## La₃AuAl₃Si₂ [P6̄2m]
PET-OMat-S (machine-learned potential) results
bulk modulus: 73 GPa

## TaCu₂ [P6/mmm]
MACE-MPA-0 (machine-learned potential) results
bulk modulus: 191 GPa

## V₂Ni₅Pd [I4/mmm]
PET-OMat-S (machine-learned potential) results
bulk modulus: 198 GPa

## Nb₂Co₃Ni₃ [C222]
PBEsol results
bulk modulus: 237 GPa